DFT results

At the PBEsol level, MnRh5Ga6 (Immm) shows a formation energy from the elements of -0.60 eV per atom. According to PBEsol, Pb3BeS4 (P4/mmm) has a formation energy from the elements of -0.40 eV per atom. According to LDA, MgSc2HfN4 (P2/m) (remark: doubtful: it includes the strain energy of another functional's geometry) has a formation energy from the elements of -2.02 eV per atom. According to RPA@r²SCAN, YInC3N6 (Cm) has a formation energy from the elements of -0.30 eV per atom. Measurements on MoC (phase not stated) find a formation enthalpy of -8.368 kJ/mol (298 K). At the PBEsol level, cubic MoC shows a formation energy from the elements of 0.07 eV per atom. According to r²SCAN, CaLaAu2Pb2 (P-3m1) has a formation energy from the elements of -0.72 eV per atom. According to r²SCAN, Cs2K2HgSb2 (R-3m) has a formation energy from the elements of -0.57 eV per atom. According to PBEsol, NaPrRuH6 (P42/mmc) has a formation energy from the elements of -0.48 eV per atom. According to HSE06, CaMgGe2P4 (I-4) has a formation energy from the elements of -0.42 eV per atom. According to PBEsol, Mg3NbO4 (Cmmm) has a formation energy from the elements of -2.36 eV per atom. According to PBEsol, ZnAuAg3 (Cm) (Cm chemical order, 56% hetero-pairs) has a formation energy from the elements of -0.06 eV per atom. According to HSE06, GaSc3N3As (P3m1) (remark: doubtful: it includes the strain energy of another functional's geometry) has a formation energy from the elements of -1.12 eV per atom.